crystal	space group	case	theory	remark	result
SrAl2As2	R-3m	neutral Al_i center, 35-atom cell, from the pure elements	r2SCAN meta-GGA	-	formation energy 2.52 eV
Hf2Ge	I4/mcm	-	DFT (PBEsol)	-	density of states within about 0.4 eV of the Fermi level 0.476 states/eV per atom
Pt3TeSSe4	P3m1	-	HSE06+D3(BJ)	-	density of states within about 0.4 eV of the Fermi level 0.155 states/eV per atom
UCuAs2	P4/nmm	(100) facet, 7.8 Å film	DFT (PBEsol)	-	work function 4.21 eV
PtPdIn	C2/m	-	HSE06 hybrid DFT	-	density of states within about 0.4 eV of the Fermi level 0.258 states/eV per atom
SrCa2Al	P4/mmm	neutral V_Sr center, 32-atom cell, from the pure elements	BEEF-vdW	doubtful: it includes the strain energy of another functional's geometry	formation energy 0.68 eV
Mg3Ga2Si3N8	P-4	Sn_Ga center (site 1 of 2), 1 in 4	HSE06 hybrid DFT	-	computed widest gap near the Fermi level 3.844 eV; computed gap between filled and empty levels 0.000 eV
Ta2Nb2C3	-	thin (11-20)-oriented layer, about 8 Å thick (on the ordered crystal's own axes), with V for the outermost Ta	HSE06 hybrid DFT	-	net magnetic moment 0.19 μB/atom
MgAg2TiS4	I-4	As_S center, 1 in 16	DFT (PBEsol)	-	net spin moment of the cell 0.997 μB; largest spin moment on one atom 0.226 μB
Ba2LaRh	P4/nmm	(101) surface, 8.0 Å film	r2SCAN meta-GGA	-	surface energy 0.56 J/m2
Hg3Zn5S7Se	P3m1	neutral V_Hg center (site 3 of 3), 48-atom cell, from the pure elements	r2SCAN meta-GGA	-	formation energy 2.25 eV
TaW4N5	P-6m2	neutral V_W center (site 2 of 2), 40-atom cell	r2SCAN meta-GGA	-	density of states within about 0.4 eV of the Fermi level 0.379 states/eV per atom
SrAu4ZnIn	I-4m2	neutral In vacancy, 28-atom cell	DFT (PBEsol)	-	density of states within about 0.4 eV of the Fermi level 0.314 states/eV per atom
FeCoNi3	I4mm	(110) facet, 5.2 Å film	HISS	doubtful: it includes the strain energy of another functional's geometry	surface energy 0.89 J/m2
YHf2Rh3	P4/mmm	(101) facet, 9.2 Å film	r2SCAN meta-GGA	-	mean distance to the nearest neighbour 2.681 Å; distance between the film's outermost nuclei 7.832 Å; shortest distance between two atoms 2.565 Å
Sc7Ge2Te2	Imm2	(010) surface, 13.7 Å film	r²SCAN+rVV10	-	work function 3.82 eV
Mn4ZrTiSe8	P-1	-	PET-OMat-S (machine-learned potential)	-	volume 21.1 Å³/atom
Ti2WCu4Al	P21/m	-	AM05	-	density of states within about 0.4 eV of the Fermi level 0.673 states/eV per atom
SrBiBS4	C2/m	-	DFT (PBEsol)	-	computed smallest direct gap 1.536 eV
Nb3GaC	Cmcm	Ti_Nb center (14-fold site), 1 in 18	optPBE-vdW	doubtful: it includes the strain energy of another functional's geometry	substitution energy -0.35 eV
Ag4Al	I4/m	(101) surface, 10.2 Å film	HSE06 hybrid DFT	-	work function 4.11 eV
ThSe2Cl2	C2/m	atomically thin sheet, 2 layers	r²SCAN+D3(BJ)	doubtful	hole mass (harmonic mean over directions) 4.540 m_e
TcCl3	C2/m	sheet, 2 layers	rVV10	-	density of states within about 0.2 eV of the Fermi level 1.166 states/eV per atom
Ta2W3C5	P-6m2	-	r²SCAN-L	-	density of states within about 0.4 eV of the Fermi level 0.434 states/eV per atom